| Compound | Space group | Case | Functional | Remark | E_form [eV] |
|---|---|---|---|---|---|
| Pb₄Sn₂S₃Se₃ | Pmm2, No. 25 | neutral point defect V_{S} (site 1 of 3), 24-atom cell, μ_i = μ_i(pure element) | HSE | doubtful: it includes the strain energy of another functional's geometry | 2.1 |
| CsCl-type ScZn | - | neutral point defect Zn_{Sc}, 32-atom simulation cell, Sc-rich chemical potentials | PET-OMat-S (machine-learned potential) | - | 1.4 |
| Co₃Ni₅ | Pmm2, No. 25 | neutral point defect V_{Co} (site 3 of 3), 32-atom simulation cell, Co-rich chemical potentials | optPBE-vdW | doubtful: it includes the strain energy of another functional's geometry | 1.4 |
| Mg₁₄NiSn | P6̄m2, No. 187 | neutral point defect V_{Mg} (next to 10 Mg and 2 Sn), 32-atom cell, μ_i = μ_i(pure element) | GGA-PBEsol | - | 0.8 |